| compound | symmetry | method | density of states within about 0.4 eV of the Fermi energy [states/eV per atom] | highest Γ-point phonon frequency of the simulation cell [1/cm] |
|---|---|---|---|---|
| Pd₂B | I4/mcm, no. 140 | HSE | 0.294 | 247.6 |